DFT results

ordered Mg$_{0.5}$Cd$_{0.5}$Ag in Fm$\bar{3}$m, cubic
functional: DFT-r2SCAN
mean Bader charge on magnesium atoms: 1.57 e
mean Bader charge on silver atoms: -0.79 e
mean Bader charge on cadmium atoms: 0.01 e

Ba$_{3}$Cu$_{3}$Sc$_{3}$InO$_{12}$ in I222, orthorhombic
functional: r²SCAN+U
mean Bader charge on barium atoms: 1.57 e
mean Bader charge on copper atoms: 1.02 e
mean Bader charge on scandium atoms: 2.08 e
mean Bader charge on indium atoms: 1.94 e
mean Bader charge on oxygen atoms: -1.33 e

RbK2ZnCl5 in I4/mcm, no. 140
functional: r²SCAN+rVV10
mean Bader charge on rubidium atoms: 0.88 e
mean Bader charge on potassium atoms: 0.86 e
mean Bader charge on zinc atoms: 1.16 e
mean Bader charge on chlorine atoms: -0.75 e

C$_{7}$H$_{5}$Cl$_{2}$O$_{2}$Re in P2$_{1}$/m, monoclinic
functional: r²SCAN+rVV10
mean Bader charge on rhenium atoms: 1.52 e
mean Bader charge on hydrogen atoms: 0.16 e
mean Bader charge on carbon atoms: 0.17 e
mean Bader charge on oxygen atoms: -1.19 e
mean Bader charge on chlorine atoms: -0.56 e

MgPtTe2 in Immm
functional: r²SCAN+rVV10
mean Bader charge on magnesium atoms: 1.63 e
mean Bader charge on platinum atoms: -0.94 e
mean Bader charge on tellurium atoms: -0.35 e

Ru5GaAl6 in Immm
functional: DFT-r2SCAN
mean Bader charge on ruthenium atoms: -2.34 e
mean Bader charge on gallium atoms: -0.32 e
mean Bader charge on aluminum atoms: 2.01 e

CuAsS2 in Pna21
functional: DFT-r2SCAN
mean Bader charge on copper atoms: 0.57 e
mean Bader charge on arsenic atoms: 0.82 e
mean Bader charge on sulfur atoms: -0.70 e

LiCo(CO3)2 in R-3
functional: r²SCAN+U
mean Bader charge on lithium atoms: 0.92 e
mean Bader charge on cobalt atoms: 1.61 e
mean Bader charge on carbon atoms: 2.39 e
mean Bader charge on oxygen atoms: -1.22 e

Ba$_{3}$LaYS$_{6}$ in R$\bar{3}$c, rhombohedral
functional: r²SCAN+rVV10
mean Bader charge on barium atoms: 1.50 e
mean Bader charge on lanthanum atoms: 1.87 e
mean Bader charge on yttrium atoms: 1.97 e
mean Bader charge on sulfur atoms: -1.39 e

Au$_{2}$InGa$_{2}$ in P6$_{3}$/mmc, hexagonal
functional: DFT-r2SCAN
mean Bader charge on gold atoms: -0.96 e
mean Bader charge on indium atoms: 0.77 e
mean Bader charge on gallium atoms: 0.58 e

Sr$_{3}$AuSi$_{2}$ in Pnma, orthorhombic
functional: DFT-r2SCAN
mean Bader charge on strontium atoms: 1.34 e
mean Bader charge on gold atoms: -1.30 e
mean Bader charge on silicon atoms: -1.36 e

Sr$_{5}$Al$_{5}$Si in P$\bar{6}$m2, hexagonal
functional: DFT-r2SCAN
mean Bader charge on strontium atoms: 1.24 e
mean Bader charge on aluminum atoms: -0.77 e
mean Bader charge on silicon atoms: -2.36 e

KSn$_{2}$(PO$_{4}$)$_{3}$ in R$\bar{3}$, rhombohedral
functional: DFT-r2SCAN
mean Bader charge on potassium atoms: 0.90 e
mean Bader charge on tin atoms: 2.77 e
mean Bader charge on phosphorus atoms: 3.91 e
mean Bader charge on oxygen atoms: -1.51 e

LiTl$_{2}$HgBr$_{5}$ in Cmc2$_{1}$, orthorhombic
functional: r²SCAN+rVV10
mean Bader charge on lithium atoms: 0.89 e
mean Bader charge on thallium atoms: 0.69 e
mean Bader charge on mercury atoms: 0.77 e
mean Bader charge on bromine atoms: -0.61 e

ordered ZrTa$_{0.5}$Nb$_{0.5}$Ge in Immm, orthorhombic
functional: DFT-r2SCAN
mean Bader charge on zirconium atoms: 1.38 e
mean Bader charge on tantalum atoms: 0.33 e
mean Bader charge on niobium atoms: 0.36 e
mean Bader charge on germanium atoms: -1.72 e

NaZnCrF$_{6}$ in P$\bar{3}$1c, trigonal
functional: r²SCAN+U
mean Bader charge on sodium atoms: 0.92 e
mean Bader charge on zinc atoms: 1.51 e
mean Bader charge on chromium atoms: 2.05 e
mean Bader charge on fluorine atoms: -0.75 e

SrCa$_{2}$Ga$_{6}$ in P6/mmm, hexagonal
functional: DFT-r2SCAN
mean Bader charge on strontium atoms: 1.37 e
mean Bader charge on calcium atoms: 1.42 e
mean Bader charge on gallium atoms: -0.70 e

NaCuF$_{4}$ in P2$_{1}$/c, monoclinic
functional: DFT-r2SCAN
mean Bader charge on sodium atoms: 0.92 e
mean Bader charge on copper atoms: 1.61 e
mean Bader charge on fluorine atoms: -0.63 e

VCr$_{2}$Si in Ama2, orthorhombic
functional: DFT-r2SCAN
mean Bader charge on vanadium atoms: 0.74 e
mean Bader charge on chromium atoms: 0.18 e
mean Bader charge on silicon atoms: -1.11 e

AgPoF$_{6}$ in Fm$\bar{3}$m, cubic
functional: DFT-r2SCAN
mean Bader charge on silver atoms: 1.21 e
mean Bader charge on polonium atoms: 2.92 e
mean Bader charge on fluorine atoms: -0.69 e

Fr$_{5}$IrO$_{6}$ in C2/m, monoclinic
functional: DFT-r2SCAN
mean Bader charge on francium atoms: 0.85 e
mean Bader charge on iridium atoms: 2.36 e
mean Bader charge on oxygen atoms: -1.10 e

Ta$_{4}$AlC$_{2}$P in P$\bar{6}$m2, hexagonal
functional: DFT-r2SCAN
mean Bader charge on tantalum atoms: 1.38 e
mean Bader charge on aluminum atoms: -0.17 e
mean Bader charge on carbon atoms: -2.00 e
mean Bader charge on phosphorus atoms: -1.34 e

La3Pt8Sn in R3m
functional: DFT-r2SCAN
mean Bader charge on lanthanum atoms: 1.60 e
mean Bader charge on platinum atoms: -0.65 e
mean Bader charge on tin atoms: 0.43 e

Ti$_{3}$Co$_{2}$Pt in P4/mmm, tetragonal
functional: DFT-r2SCAN
mean Bader charge on titanium atoms: 1.37 e
mean Bader charge on cobalt atoms: -1.23 e
mean Bader charge on platinum atoms: -1.66 e